r²SCAN predicts that an O atom (bonded to 3 In and 1 Zn; 3.53 Å from the defect) at interstitial H (charge +1; as a hydroxyl; nearest metals In at 2.5 Å, Ga at 2.6 Å, Zn at 2.6 Å, In at 2.6 Å and In at 2.7 Å) in amorphous indium gallium zinc oxide with an atomic ratio of In:Ga:Zn = 3:1:1 (remark: such values missed their lab check; a learned potential made the glass) has a ¹⁷O NMR quadrupolar coupling parameter C_Q of -1.42 MHz and an EFG asymmetry parameter η of 0.81.
r²SCAN predicts that vacancy-mediated migration of osmium in Ru2Al3 (space group #139) (Ru sublattice, paired with V_Ru, rich limits at the elemental references or the onset of spontaneous vacancy formation, other compounds not considered) (remark: this method missed its lab check; an upper bound; diffusion in real samples may be far faster) has a diffusion activation energy at the equilibrium vacancy concentration under Ru-rich conditions of 5.93 eV and a diffusion activation energy at the equilibrium vacancy concentration under Al-rich conditions of 4.02 eV.
HSE06 ΔSCF on r2SCAN+rVV10 geometries gives an O atom (bonded to C, and to Hf of the surface) of intact adsorbed acetic acid on amorphous HfO2 bearing 6.7 fluorine atoms per square nanometer (adsorbed at a surface density of 0.84 × 10¹⁴ per cm²) (remark: not checked against measurements; one small patch, and a learned potential made the glass; the surface is metastable, as it has a lower form; at best metastable, as a reacted form is lower; a bond of the surface opens) an O 1s core-electron binding energy shift (ΔCEBE) relative to O bound to C in an isolated AcOH molecule of 0.60 eV.
ωB97X-D3(BJ) predicts that the SiH3I + AlH3 → SiH4 + AlH2I ligand-exchange transition state in the gas phase (singlet pathway) has a d(Si–I) of the breaking bond of 2.73 Å, a Si-I Mayer bond order (breaking bond) of 0.66, a d(Al–H) of the breaking bond of 1.67 Å, an Al-H Mayer bond order (breaking bond) of 0.46, a forming Si–H bond length of 1.71 Å and a Si–H Mayer bond order (forming bond) of 0.45.
r²SCAN predicts that Ca on Os's site in OsAl (space group Pm-3m) (rich limits set by the pure elements or spontaneous vacancies, ignoring other compounds) (remark: not checked against measurements) has a defect formation energy of dissolved Ca, Os-rich chemical potentials, bulk Ca reference of 2.35 eV and a defect formation energy of dissolved Ca, Al-rich chemical potentials, bulk Ca reference of 1.47 eV.
HISS + one-dimensional multiphonon theory with HSE06 coupling predicts that copper on the yttrium site in bixbyite yttria (at the Y site with 6 O neighbors (average distance 2.28 Å), spin moment 2 μB in the 0 charge state and 1 μB in the -1 charge state, with the -1 charge state in a metastable structure) (remark: the carrier changes its orbital on the way; the host also self-traps holes; other routes probably dominate; such values missed their lab check badly, and real capture can be far faster) has a hole capture cross-section σ_p at 300 K via direct multiphonon emission, defect charge q = -1 before capture of 1.1e-15 cm².
optB88-vdW on rev-vdW-DF2 geometries gives an ordered monolayer of the alkyne C8H6 (R-C≡CH → RCC* + ½ H2, R = phenyl) on bare (100) surface of TiN (molecules packed at 4.48 per nm², 2 to a cell) (remark: not checked against measurements; noisy by about 0.05 eV) a work function of the bare surface of 3.19 eV.
r²SCAN gives rhodium on the tantalum site in Ta4N3 (space group #139) (vacancy-ordered rock-salt structure, lowest-energy inequivalent site) (remark: not checked against measurements; the ideal crystal is unstable in this method) a dissolution energy of Rh with elemental bulk Rh and Ta as reference states of 1.67 eV.
rev-vdW-DF2//r2SCAN+rVV10 predicts that the reaction O-GeI3* + H → O-GeI2* + HI (ligand's removal by a hydrogen atom; following O-H* + GeI4 → O-GeI3* + HI; the grafted Ge is bonded to one O of the surface) on α-cristobalite SiO2(101) with 4.9 single silanols per nm² (1.63 nm² cell) (remark: not checked against measurements) has a reaction energy with reactants and products at infinite separation of -0.84 eV, an energy change on going from infinitely separated reactants to surface-bound products, before any desorb of -1.19 eV and a desorption energy of the gas-phase product of 0.35 eV.
RPBE//rev-vdW-DF2 predicts that CH3OH* dissociating to CH3* + OH* on Ru(0001) carrying 1.3 preadsorbed (Cp) per square nanometre (slab area 1.59 × 10⁻¹⁴ cm² per cell) (remark: a structure isn't fully relaxed; a lower path, on which other bonds change too, may exist; the clean surface's cell may differ in width) has a change in apparent activation energy relative to the clean surface, both measured from the gas phase of -0.18 eV.
rev-vdW-DF2 gives an ordered monolayer of the thiol C18H38S (R-SH → RS* + H*, R = octadecyl, H* on a surface anion) on uncoated beta-Ga2O3(010) (molecules packed at 4.37 per nm², 3 to a cell) (remark: this kind of calculation missed its lab check; such tilts were far too large) a tail tilt ⟨θ⟩ from the surface normal of 38.3 deg.
DFT-LDA gives m-Hf0.5Zr0.5O2 (space group P21/c) with substitutional La at 6.25% and Gd at 6.25% of cation sites plus charge-compensating vacancies at 3.12% of O sites (zero external stress, random alloy modelled by one Hf14Zr14La2Gd2O62 SQS) (remark: not checked against measurements) a mean optical dielectric constant of 5.07.
ωB97M-V/C-PCM//B3LYP-D4 predicts that the aqueous oxidation of the Si-H bond of an edge Si(OH)-H group on an H-capped ten-atom silicon cage modelling the Si(100) face, by H2O2 with NH3 (multi-step oxidation pathway, 3 extra explicit waters, 1 mol L⁻¹ pre-associated etchant) (remark: this method missed its lab check; probably too high, as this functional overestimates saddles with a long O-O bond) has a G(TS2) − G(separated reactants) for H–O bond making, Si–H and O–O bond breaking and H transfer at 25 °C of 83.1 kJ mol⁻¹.
PBEsol on r2SCAN+rVV10 geometries predicts that a shorted FeCAP made of (001)-oriented Pca21 Hf0.5Zr0.5O2 and Mo(110) electrodes (8 cation planes thick, ordered alloy, bcc Mo strained to fit the film, abrupt single-domain model, polarization counted from cubic fluorite, with Nb in place of all the outermost cations and 1/2 O added for each outermost cation at its top interface, at the top electrode) (remark: the same calculation in r2SCAN+rVV10 missed its lab check; includes any change in the interface's bonding) has a Φ_n(P away from electrode) − Φ_n(P toward electrode) of 0.31 eV.
r²SCAN predicts that a Ga atom (bonded to 5 O; 3.94 Å from the defect) at an O vacancy holding one H (charge +1; as H on metal; the missing O was bonded to 1 In and 2 Ga; nearest metals Ga at 1.9 Å, In at 2.2 Å, Ga at 2.3 Å, Ga at 3.1 Å and Ga at 3.7 Å) in amorphous In-Ga oxide (In:Ga = 1:2) (remark: not checked against measurements; a learned potential made the glass; without the cell's charged background, about 0.2 eV higher per unit of positive charge; with the core hole its sign may differ) has an initial-state Ga 1s core-level shift (CLS) from the mean Ga binding energy in the defect-free film of 0.17 eV and a change in the atom's initial-state Ga 1s binding energy on introducing the defect of 0.05 eV.
HSE06 (partly with r2SCAN force constants) + T-matrix and Boltzmann transport predicts that phosphorus in an interstitial position in α-aluminum oxide (defects of charge -1 at 1×10²⁰ cm⁻³, 300 K, single-mode relaxation time approximation, no scattering by free electrons or holes) (remark: the same calculation in r2SCAN missed its lab check on dopants that give free carriers; the defect's scattering is probably a little low) has a frequency below which phonons carry 50% of the heat of 3.6 THz and a phonon mean free path Λ corresponding to a normalized cumulative thermal conductivity of 50% of 38 nm.